Computed values

Pb3SBr4 (space group P2_1/m, No. 11) by r2SCAN+rVV10 → calculated least direct gap 2.30 eV, calculated band gap with spin-orbit coupling 1.85 eV
CaPbBr4 (space group C2/m, No. 12) by DFT-HSE06 → calculated least direct gap 4.10 eV, calculated band gap with spin-orbit coupling 3.39 eV, calculated least direct gap with spin-orbit coupling 3.47 eV